DFT results

Q: What does r²SCAN with spin–orbit coupling give for C18H22I2N2O7 (space group C2)?
A: The SOC-induced valence-band spin splitting is 11 meV, the linear-in-k valence-band spin-splitting parameter is 0.08 eV Å, the conduction-band spin splitting is 7 meV and the linear spin-splitting coefficient of the conduction band is 0.08 eV Å.

Q: What does r²SCAN+rVV10 give for Gd(NO3)3·6H2O (space group P-1)?
A: The electron occupation of the 4f subshell per gadolinium atom is 7.1, the gadolinium 4f band centre (filled states only, valence band top at zero) is -2.26 eV, the electron occupation of the 2p subshell per oxygen atom is 4.7 and the oxygen 2p band centre (filled states only, valence band top at zero) is -3.22 eV.

Task: estimate the r²SCAN+U result for ε-titanium(II) oxide.
Answer: resistivity–mean free path product along the worst axis 79.5 ×10⁻¹⁶ Ω m²

Task: estimate the r²SCAN+rVV10 result for Ag2PoAt (space group P-1).
Answer: DOS at the Fermi level 0.057 per eV per atom

Q: What does r2SCAN meta-GGA give for intermetallic YScRu4 (space group F-43m)?
A: The mean Bader basin volume V_Bader of Y is 14.0 Å³, the mean Bader basin volume V_Bader of Sc is 11.1 Å³ and the mean Bader basin volume V_Bader of Ru is 19.1 Å³.

Task: estimate the r²SCAN+rVV10 result for Cu2MoO4(SeO3) (space group P21/c).
Answer: electron mass 2° off the c-axis 3.6 mₑ

Q: What does r²SCAN+rVV10 give for Ce4RuAt5 (space group C2/m)?
A: The calculated E_gap is 0.25 eV.

Q: What does r²SCAN+rVV10 give for Y6Sb3AsS2 (space group C2/m)?
A: The electric field gradient V_zz at As is -2.43 ×10²¹ V/m², the quadrupole asymmetry parameter for arsenic is 0.09, the absolute value of the nuclear quadrupole coupling constant of arsenic is 18.3 MHz, the highest zero-field quadrupole resonance frequency of the As nuclei is 9.16 MHz, the electric field gradient V_zz at S is -1.41 ×10²¹ V/m² and the quadrupole asymmetry parameter for sulfur is 0.02.

Task: estimate the r²SCAN shifted to the HSE06 gap result for scandium tellurate (Sc2TeO6) (space group P321).
Answer: E_onset (direct absorption, α = 1/μm) 5.39 eV, calculated offset of the absorption onset above the band gap 0.43 eV, E_onset (direct absorption, α = 10/μm) 5.97 eV, absorption coefficient at 589 nm from direct transitions 0.00 per μm and ideal solar cell efficiency for a 0.5 μm thick absorber with direct absorption only 0.0 %

Q: What does r2SCAN meta-GGA give for intermetallic BaAgAu2Sn (space group I-4m2)?
A: The closest Au–Au contact distance is 2.76 Å, the Ag–Au nearest-neighbor distance is 2.82 Å, the Au–Sn nearest-neighbor distance is 2.82 Å and the Ba–Au nearest-neighbor distance is 3.51 Å.

Task: estimate the r2SCAN meta-GGA result for potassium iridium platinum germanide (KIrPtGe2) (space group I-4m2).
Answer: mean Bader charge on potassium atoms 0.79 e, mean Bader charge on iridium atoms -0.60 e, mean Bader charge on platinum atoms -0.68 e and mean Bader charge on germanium atoms 0.25 e

Q: What does r2SCAN meta-GGA give for sodium actinium iridium hydride (Na2AcIrH8) (space group P-3m1)?
A: The conduction-band effective mass parallel to the ab plane is 0.81 mₑ and the m_e* along c is 0.40 mₑ.